First-principles data

Crystal & Case & Theory & Remark & Stable charge state at the Si VBM [e] & Equilibrium defect charge for the Fermi level at E$_{C}$ of Si [e] \\
\hline
normal near-interface Si-Si bond with F introduced at the site in model 2 of the SiO$_{2}$/Si(001) stack & 1.9 Å into the Si from interface 1 & DFT-r2SCAN & one site in one model; shallow levels aren't counted; the passivant doesn't stay bonded at the defect; the defect moves or rebonds away from this site; its rebonding leaves an atom further out short of a bond & 1 & -1 \\